{"formula": "adsorbate-free (111) surface of CoSi2 with Si/Co/Si as its top three atomic layers", "case": "reacted XeF2 (split into Xe (with no bond to the surface) and 2 × F (on Si)), at a coverage of 0.91/nm²", "xc": "r²SCAN on r²SCAN+rVV10 geometries", "remark": "other products may be lower", "work function with the adsorbate [eV]": 5.44}
{"formula": "freestanding ZrO2 membrane with (100) faces and 6 cation layers, derived from the monoclinic P21/c polymorph", "case": "clean film held at -1.5% biaxial lattice strain", "xc": "r²SCAN+rVV10", "remark": "not checked against measurements; the k-mesh can miss a band edge", "ionisation energy (mean of both faces) [eV]": 7.53, "electron affinity (mean of both faces) [eV]": 3.44, "calculated band gap (counting any surface states) [eV]": 4.09}
{"formula": "cubic Sc2O3", "sg": "Ia-3", "case": "Mg on Sc's site next to N on O's site, charge +2, C1 symmetry, local vibrational mode: the only one, mainly a stretch of O-N", "xc": "r2SCAN", "remark": "its lab check passed, but had no case like this", "harmonic wavenumber [cm-1]": 1403, "harmonic wavenumber (¹⁵N in place of ¹⁴N at the defect's N) [cm-1]": 1378, "harmonic wavenumber (¹⁸O in place of ¹⁶O at an O 1.27 Å from the defect's N) [cm-1]": 1367}
{"formula": "a-InGaZnO4 (cooling rate 270 K/ps)", "case": "In atom (bonded to 5 O; 2.42 Å from the defect) at interstitial H (charge +1; as a hydroxyl; nearest metals In at 2.4 Å, In at 2.6 Å, Zn at 2.8 Å, Zn at 2.8 Å and Ga at 2.8 Å)", "xc": "r2SCAN", "remark": "such values missed their lab check, which had only other elements; a learned potential made the glass", "quadrupole coupling C_Q of ¹¹⁵In [MHz]": -252, "field-gradient asymmetry η": 0.48}
{"formula": "the reaction CCHCHC(C)CHC* → CCHCHCC* + CHC* on Rh(211)", "xc": "rev-vdW-DF2", "remark": "this method missed its lab check", "activation barrier from the adsorbed reactant [eV]": 1.13}
{"formula": "the reaction CH3CHCHC* → CH2CHCHC* + H* on Si-terminated TiSi(210) (axes b < c < a)", "xc": "rev-vdW-DF2", "remark": "not checked against measurements", "reaction energy (each species adsorbed separately) [eV]": 0.39}
{"formula": "amorphous Al2O3 with 7.2 OH per 100 Å² of surface", "case": "reaction [CH3S]* + MoO2Cl2 → Cl* + [CH3S]MoO2Cl at a full inhibitor layer of methanethiol (bound by MeSH + OH* → CH3S* + H2O; 4.5 per nm²), A = 1.11 nm² per cell", "xc": "r²SCAN+rVV10", "remark": "not checked against measurements; one patch of a glass that a learned potential made; the slab has a lower form", "reaction energy (from the separated reactants to the adsorbed products) [eV]": -1.06, "reaction energy (from the separated reactants to the separated products) [eV]": -0.32}
{"formula": "InAs (F-43m) with Si replacing 3.12% of the As atoms (5.6×10²⁰ cm⁻³)", "case": "neutral dopant repeated periodically, cell clamped at the dopant-free r2SCAN+rVV10 lattice, SO coupling ignored", "xc": "LAK on r²SCAN geometries", "remark": "the same calculation in HSE06 missed its lab check", "rise of the absorption edge [eV]": 0.341, "optical effective mass of the holes [m_e]": 0.489, "unscreened plasma energy [eV]": 1.25}
{"formula": "aqueous conversion of [Cd(C6H4O2)(H2O)3] (distorted square pyramidal, singlet, ligand bound by 2 phenolic O) to [Cd(C6H5O2)(OH)(H2O)3] (trigonal bipyramidal, singlet, ligand bound by 1 phenolic O, protonated at phenolic O)", "case": "balanced by liquid water; ligand, in any protonation state: catecholate", "xc": "r²SCAN-D4/SMD//B3LYP-D4 with no outer waters", "remark": "not checked against measurements", "standard Gibbs energy change at 25 °C [kJ/mol]": 22.1}
{"formula": "t-HfO2", "case": "substitutional Nb impurity at the Hf site, μ_i = μ_i(pure element) for every species", "xc": "HSE06", "remark": "a hybrid suits this metal reservoir poorly; not checked against measurements", "formation energy with Fermi level in mid gap [eV]": 2.39, "most stable charge with Fermi level in mid gap [e]": 1, "formation energy with Fermi level at valence band top (charge +1) [eV]": -0.77, "formation energy with Fermi level at valence band top (charge 0) [eV]": 3.29, "formation energy with Fermi level at valence band top (charge -1) [eV]": 7.82}
{"formula": "fluorinated wurtzite ZnO (10-10) surface with an F coverage of 11.9 nm⁻²", "case": "ligand transfer F* + Ga(CH3)3 → CH3* + GaF(CH3)2, which hands CH3 to a top Zn atom (originally bonded to 4 F and 1 O), surface area of 1.34 nm² per cell", "xc": "HSE06-D3(BJ)//r²SCAN+rVV10", "remark": "r2SCAN+rVV10 missed its lab check on barriers; a higher saddle may lie on the way; a lower path may exist; the barrier may be largely the molecule's release from another site; the surface is metastable, as it has a lower form", "activation barrier (from the adsorbed state) [eV]": 0.27, "transition-state energy (relative to the separated reactants) [eV]": -0.50, "reverse barrier (from the adsorbed products) [eV]": 0.59, "overall barrier (largest rise from any state to a later one, desorption included) [eV]": 1.34}
{"formula": "reaction C2H5* + O* → C2H4* + OH* on the Mo(321) surface", "xc": "harmonic transition-state theory on optB88-vdW//rev-vdW-DF2", "remark": "the same calculation in rev-vdW-DF2 missed its lab check on barriers", "log10 of the forward rate constant in s⁻¹ (200 °C, per site at unit coverages)": -1.1, "log10 of the forward rate constant in s⁻¹ (300 °C, per site at unit coverages)": 1.3, "log10 of the forward rate constant in s⁻¹ (400 °C, per site at unit coverages)": 3.0, "log10 of the backward rate constant in s⁻¹ (300 °C, per site at unit coverages)": 5.8}
{"formula": "NiSi (nickel silicide)", "sg": "Pnma", "case": "suspended (010)-oriented film, 0.67 nm in thickness,, slab of 4 atomic layers, ordered N adlayer (3.5 atoms/nm²) on the top surface, 300 K, transport along [001]", "xc": "PBEsol on rescaled r²SCAN geometries", "remark": "not checked against measurements", "ballistic conductance per width [G₀/nm]": 2.79, "ballistic conductance per cross-sectional area [×10¹⁵ S/m²]": 0.325, "ratio to the bulk's ballistic conductance per area": 0.636, "ratio to the bulk's conductivity (at the same constant relaxation time)": 0.327, "ratio to the clean film's ballistic conductance (along the same crystal direction)": 0.668}
{"formula": "titanium-doped tetragonal-phase ZrO2 (P42/nmc), doping level 6.25% of cation sites", "case": "epitaxially strained to the (111) plane of the polar phase at +3% biaxial strain, in its own lowest-energy orientation, single Zr30Ti2O64 SQS", "xc": "PBEsol", "remark": "not checked against measurements; the tetragonal cell is distorted, and is tetragonal only on average", "mean optical permittivity": 5.54}
{"formula": "CN adsorbed on Si-terminated IrSi(011) (axes b < a < c)", "xc": "rev-vdW-DF2", "net Bader charge on the adsorbate [e]": -0.81, "work function change on adsorption (one adsorbate per 1.57 nm²) [eV]": 0.10, "highest harmonic wavenumber of the adsorbate [cm-1]": 1803}
{"formula": "free-standing (010) slab of polar orthorhombic (Pca21) Hf0.5Zr0.5O2 with 2 cation layers", "case": "polar axis c, Hf and Zr in alternate planes, in-plane lattice relaxed, with areas as cut, bare", "xc": "LDA on r²SCAN+rVV10 geometries", "remark": "not checked against measurements; the film left that phase as it relaxed, and what it became depends on the search", "excess energy per surface area (mean of both faces, relative to the crystal) [J/m²]": 1.797, "energy relative to the bulk monoclinic (P21/c) phase [meV per cation]": 1532.9, "magnitude of the difference between its faces' vacuum levels [eV]": 0.00}
{"formula": "the gas-phase dissociative electron attachment e⁻ + SnCl(OH) → Sn(OH)⁻ + Cl", "xc": "CCSD(T)//ωB97X-D3(BJ)", "remark": "not checked against measurements", "thermochemical threshold energy at 0 K [eV]": 3.26}
{"formula": "an isolated pair of neutral Al and Bi atoms", "case": "lowest electronic state found, classical scattering by the repulsive part of the potential, by centre-of-mass energy", "xc": "scalar-relativistic CCSD(T)", "remark": "not checked against measurements", "momentum-transfer cross section (at 100 eV) [Å²]": 4.25, "momentum-transfer cross section (at 300 eV) [Å²]": 2.60, "momentum-transfer cross section (at 1000 eV) [Å²]": 1.37}
{"formula": "CHCHCCHCH* → CHCHC* + C2H2* on Ni-terminated δ-Ni2Si(100) (b < a < c)", "xc": "rev-vdW-DF2", "remark": "this method missed its lab check", "activation barrier from the adsorbed reactant [eV]": 1.37}
{"formula": "amorphous indium-gallium oxide (1:2 In:Ga)", "case": "O atom (bonded to 1 In and 2 Ga; 3.78 Å from the defect) at an O vacancy holding one H (charge +1; as H on metal; the missing O was bonded to 1 In and 3 Ga; nearest metals Ga at 2.1 Å, Ga at 2.1 Å, In at 2.2 Å, Ga at 2.4 Å and Ga at 3.2 Å)", "xc": "HSE06 on r²SCAN geometries", "remark": "such values missed their lab check; a learned potential made the glass", "quadrupole coupling C_Q of ¹⁷O [MHz]": 3.24}
{"formula": "Al adatom on Ru(0001)", "xc": "transition-state theory on r²SCAN+rVV10", "remark": "this method missed its lab check on barriers; the program warned about an electronic state", "rate per path of hopping in the easiest direction (25 °C) [s⁻¹]": 1.7e+09, "rate per path of hopping in the easiest direction (100 °C) [s⁻¹]": 7.9e+09, "rate per path of hopping in the easiest direction (250 °C) [s⁻¹]": 4.6e+10, "rate per path of hopping in the easiest direction (400 °C) [s⁻¹]": 1.2e+11}
{"formula": "gaseous Zn(OAc)", "case": "name: (acetato)zinc", "xc": "binary-encounter-Bethe (BEB) theory on Hartree-Fock orbitals with an ωB97M-V threshold", "remark": "not checked against measurements", "total electron-impact ionization cross section at 10 eV [Å²]": 0.258, "total electron-impact ionization cross section at 12 eV [Å²]": 0.523, "total electron-impact ionization cross section at 15 eV [Å²]": 1.19, "total electron-impact ionization cross section at 20 eV [Å²]": 2.84, "total electron-impact ionization cross section at 30 eV [Å²]": 5.71, "total electron-impact ionization cross section at 50 eV [Å²]": 8.47}
{"formula": "gaseous CoF2", "xc": "PBE0-D3(BJ)", "dipole moment [D]": 0.00, "HOMO energy [eV]": -8.89, "calculated HOMO-LUMO gap [eV]": 4.93, "zero-point energy [kJ/mol]": 10.2, "standard entropy at 298 K [J/(mol K)]": 261, "harmonic wavenumber of the strongest infrared band [cm-1]": 771}
{"formula": "Ti-alloyed polar Pca2₁ Hf0.5Zr0.5O2 with Ti on 6.25% of cation sites", "case": "(001) film, +1% epitaxial strain, one Hf15Zr15Ti2O64 SQS supercell", "xc": "r²SCAN+rVV10", "volume per cation site [Å³]": 33.72, "mean polar displacement of the anions from their fluorite sites [Å]": 0.265, "mean in-plane stress (positive if tensile) [GPa]": 4.0}
{"formula": "NH3* dissociation to NH2* + H* on NH/Ir(111) with 7.8 NH species/nm²", "case": "in-plane cell area 1.03 nm²", "xc": "rev-vdW-DF2", "remark": "this method missed its lab check on clean surfaces' barriers", "activation barrier from the adsorbed reactant [eV]": 1.21, "reverse activation barrier from the separately adsorbed products [eV]": 0.87, "energy of the transition state relative to the gas-phase reactant [eV]": 0.55, "energy of the transition state less that on the clean surface, both relative to the gas [eV]": 0.54}
{"formula": "gas-phase reaction GeMe2(OH)2 → GeMe2(OH) + OH", "xc": "a collision-limit estimate on CCSD(T)//PBE0-D3(BJ)", "remark": "not checked against measurements", "log10 of an upper bound on the high-pressure rate constant in s⁻¹ (200 °C)": -31.8, "log10 of an upper bound on the high-pressure rate constant in s⁻¹ (300 °C)": -23.0, "log10 of an upper bound on the high-pressure rate constant in s⁻¹ (400 °C)": -16.9}
{"formula": "amorphous In-Ga-Zn oxide (In:Ga:Zn = 1:3:6)", "case": "Ga atom (bonded to 4 O; 3.27 Å from the defect) at interstitial H (charge -1; as H on metal; nearest metals Zn at 1.6 Å, Ga at 2.4 Å, Zn at 2.8 Å, Zn at 2.9 Å and Zn at 3.0 Å)", "xc": "r2SCAN", "remark": "not checked against measurements; a learned potential made the glass; usually not the lowest form at this charge; without the cell's charged background, about 0.2 eV higher per unit of positive charge; with the core hole its sign may differ", "initial-state Ga 1s binding-energy shift (relative to its element's mean in the defect-free film) [eV]": -0.30, "initial-state Ga 1s binding-energy shift (relative to the same atom without the defect) [eV]": -0.01}
{"formula": "α-Ga2O3", "sg": "R-3c", "case": "substitutional Ni impurity at the Ga site", "xc": "HSE06", "distance from the Ni atom to its nearest neighbour, O (charge 0) [Å]": 1.91, "displacement of the Ni atom from the lattice site (charge 0) [Å]": 0.12, "distance from the Ni atom to its nearest neighbour, O (charge -1) [Å]": 2.01, "displacement of the Ni atom from the lattice site (charge -1) [Å]": 0.03}
{"formula": "gaseous HfCl(NH3)", "case": "name: amminechlorohafnium", "xc": "ωB97M-V//ωB97X-D3(BJ)", "remark": "not checked against measurements; a ground state's spin is unsure; more diffuse functions might bind the anion more", "adiabatic electron affinity [eV]": 0.10, "anion vertical detachment energy [eV]": 0.09}
{"formula": "gaseous FeF2(CO)2⁻", "case": "quartet, anion of: dicarbonyldifluoroiron", "xc": "ωB97X-D3(BJ)", "remark": "a ground state's spin is unsure", "zero-point energy [eV]": 0.468, "lowest harmonic wavenumber [cm-1]": 63, "highest harmonic wavenumber [cm-1]": 2083}
{"formula": "amorphous SiO2 with 4.1 OH per 100 Å² of surface", "case": "MoCl5 adsorbed on a full inhibitor layer of pinacolborane (bound by HBpin + H* → BC6H12O2* + H2; 2.8 per nm²), A = 1.45 nm² per cell", "xc": "transition-state theory on rev-vdW-DF2//r²SCAN+rVV10", "remark": "not checked against measurements; one patch of a glass that a learned potential made; the reference layer relaxed to a lower form; the slab has a lower form; with estimated vibrations", "log10 of the rate constant of molecular desorption in s⁻¹ (250 °C)": 12.3}
{"formula": "adsorbed Cl atom on the bare (110) surface of IrO2", "case": "surface coverage 0.83 /nm²", "xc": "vdW-DF2", "remark": "the thin slab distorts", "shortest bond from adsorbate Cl to surface Ir [Å]": 2.33}